## CsAu<sub>4</sub>Bi<sub>12</sub> (space group Im-3)
r2SCAN+rVV10 results
bulk modulus: 60 GPa

## Mg<sub>4</sub>Pd<sub>5</sub>Sb<sub>4</sub> (space group R3m)
r2SCAN+rVV10 results
formation energy: -0.63 eV per atom